{"formula": "Li5Cu2Ge2", "sg": "P-3m1", "case": "(11-20) surface", "xc": "r²SCAN", "r2SCAN E_ads(H2O, molecular) [eV]": -1.03}
{"formula": "CoPd7 intermetallic", "sg": "I4/mmm, #139", "case": "(1 1 4) slab", "xc": "r²SCAN", "r2SCAN E_ads(H2O, molecular) [eV]": -0.56}